Calculated properties

SrO (space group Fm-3m), cleavage on the (100) plane, cut between atomic planes 2.58 Å apart, with Sr and O outermost on both sides
functional: r²SCAN
remark: not checked against measurements
relaxed work of separation W_sep in the 1×1 surface cell (both surfaces combined): 1.229 J/m^2
unrelaxed work of separation (both surfaces combined): 1.279 J/m^2
critical cleavage stress σc for rigid separation: 9.44 GPa
displacement jump at peak traction: 0.45 Å
rigid decohesion energy per bond crossing the cleavage plane: 0.53 eV

dissociation of adsorbed CH₂CHCH into adsorbed CHCHCH and H on Pt(111)
functional: r2SCAN+rVV10//rev-vdW-DF2
remark: the same calculation in rev-vdW-DF2 missed its lab check
transition-state energy relative to the adsorbed reactant: 0.71 eV

amorphous HfO2 with 6.7 OH per nm², surface O atom (bonded to 3 Hf; 3.9 Å below the adsorbate-free surface's top heavy atom) beside reacted GeCl4 (split into Cl3Ge (on O) and Cl (on Hf)), coverage 0.84 per nm²
functional: HSE06 ΔSCF on r2SCAN+rVV10 geometries
remark: its lab check passed, but had no case like this; one small patch, and a learned potential made the glass; other products may be lower
BE(O 1s) relative to E_vac of the surface prior to adsorption (single-line experimental calibration): 534.17 eV
O 1s core-level shift with respect to the substrate line: -0.18 eV

hydroxylated α-cristobalite SiO₂(101) (single silanols, 4.9 OH/nm²), band of the O-H stretch of weakly hydrogen-bonded OH bonded to Ru and Si (one mode per cell) at the reacting site after the step O-H* + Ru(EtCp)(dmpd) → O-Ru(dmpd)* + EtCpH (dmpd = 2,4-dimethylpentadienyl), 1.6 nm² cell
functional: r2SCAN+rVV10
remark: such values missed their lab check in r2SCAN+rVV10; the product may have lower forms
harmonic frequency: 3630 cm-1
ν̃_harm with H replaced by ²H: 2645 cm-1

rutile GeO₂, defect pair of a Ge vacancy defect and a Si atom occupying a Ge lattice site (Vac_Ge–Si_Ge), charge -3, spin 1/2, about C1 symmetry, nucleus: Ge with 6 O at 1.86 to 1.91 Å, 4.37 Å from the atom with the most spin
functional: DD-PBE0 on HSE06 geometries
nuclear quadrupole coupling constant CQ of ⁷³Ge: 17.3 MHz
site spin magnetisation (Voronoi-cell integration): 0.000 electrons

ZrO₂ in the tetragonal P42/nmc phase with 3.12% germanium and 3.12% tin substitution on the cation sublattice, stress-free, one quasi-random Zr30GeSnO64 cell
functional: LDA
remark: the same calculation in r2SCAN+rVV10 missed its lab check
ΔE relative to the polar Pca2_1 phase: -15.9 meV per formula unit

product complex of the gas-phase ligand exchange Pt(CH3)2(cod) + Al(N(CH3)2)3 → Pt(N(CH3)2)(CH3)(cod) + Al(N(CH3)2)2(CH3), singlet; cod: 1,5-cyclooctadiene
functional: PBE0-D3(BJ)//ωB97X-D3(BJ)
remark: not checked against measurements
enthalpy change from the free reactants at 298 K: -46.5 kJ/mol

GaSb (space group F4̄3m), in uniaxial strain normal to (100), lateral lattice held
functional: PBEsol
remark: not checked against measurements
ideal strength with lateral strains fixed at zero (first peak in true stress): 12.8 GPa
engineering tensile strain at peak stress: 33 %

4H-SiC (space group P6₃mc), defect pair of a Ti atom occupying a Si lattice site and an O atom occupying a C lattice site (Ti_Si–O_C), 4H polytype, charge 0, on the C site with 4 Si at 1.88 to 1.90 Å and the Si site with 4 C at 1.88 to 1.89 Å, atom: Ti with 3 C at 2.00 to 2.24 Å and 1 O at 2.10 Å, part of the defect
functional: r2SCAN ΔSCF
remark: such values missed their lab check, which had only other elements; the ground state's spin is unsure
Ti 2p core-level shift with respect to Ti_Si in the 0 charge state: -0.44 eV
initial-state Ti 2p binding-energy shift with respect to the Ti_Si defect with charge 0: 0.02 eV
final-state component of the Ti 2p CLS (vs. Ti_Si with q = 0): -0.46 eV

Ge-doped cubic BN (F-43m) with 3.12% of the B sites substituted (2.7×10²¹ cm⁻³), periodic array of neutral dopants, at the undoped r2SCAN lattice, no spin-orbit coupling
functional: TASK on r2SCAN geometries
remark: not checked against measurements
number of conduction-band electrons per donor: 1

layered hexagonal (held flat) GaN with In on 16.7% of the cation sites, clamped to the wurtzite phase's (0001) plane at -3% biaxial strain, one quasi-random Ga40In8N48 cell
functional: HSE06 on r2SCAN+rVV10 geometries
remark: not checked against measurements
energy relative to the wz film: 640.8 meV per formula unit

Al in place of one N atom 2.1 Å below the TiN(100) surface
functional: RPBE on rescaled rev-vdW-DF2 geometries
remark: the same calculation in rev-vdW-DF2 missed its lab check on pure metals; metastable, as a structure with a displaced host atom lies over 1 eV lower
E_f(Al_N) with μ_Al from bulk Al and μ_N = E(NH₃, g) − 3/2 E(H₂): 6.90 eV